Simulation summary

Crystal, Case, Method, Remark, Result
amorphous Al₂O₃ film surface with an areal OH density of 7.2/nm², "full inhibitor layer of benzenethiol (bound by PhSH + OH* → C6H5S* + H2O), lateral cell area 1.11 nm², 2.7 molecules per square nanometre", rev-vdW-DF2//r2SCAN+rVV10, r2SCAN+rVV10 missed its lab check on layers' densities and losses; one patch of a glass that a learned potential made; the full layer is unfavourable at 200 °C and 100 Pa; the slab has a lower form, mean reaction energy per molecule 0.04 eV; reaction energy of putting back the most weakly held molecule 0.31 eV
disordered RuO₂ on Ru(0001) with an OH density of 3.8 nm⁻² (ruthenium native-oxide model), "full inhibitor layer of aniline (bound by aniline + OH* → C6H6N* + H2O), lateral cell area 1.57 nm², 3.8 molecules per square nanometre", rev-vdW-DF2//r2SCAN+rVV10, r2SCAN+rVV10 missed its lab check on layers' densities and losses; its electronic state is in doubt; one patch of a glass that a learned potential made; sensitive to the site, mean reaction energy per molecule -0.61 eV